Simulation summary

| formula | space group | theory | net moment [μB per atom] |
|---|---|---|---|
| CNaY₂ | P-3m1 | r2SCAN | 0.20 |